Formula; Symmetry; Method; Remark; Formation energy from the elements [eV/atom]; observed
S2 Te1 Y2; P-3m1, trigonal; r²SCAN; -; -2.2; -
Ir3 Si1; P4/mmm, tetragonal; r²SCAN; -; -0.2; Ir3 Si1 (I4/mcm): formation enthalpy -36.7 kcal/mol (298 K)
Ag3 P1 Y1; P4mm, tetragonal; r²SCAN; -; -0.4; -
Bi8Pd3Rh; C2/m; r²SCAN; -; -0.2; -
Bi3 Hf1 Hg1 La1; P21/m, monoclinic; PBEsol; -; -0.4; -
cadmium gallium telluride; R-3m, rhombohedral; rVV10; -; -0.3; -
Ta3TiRh2; P4mm; LDA; -; -0.3; -
ordered IrIn0.2Al0.8; P4/mmm, tetragonal; LAK; doubtful: it includes the strain energy of another functional's geometry; -0.9; -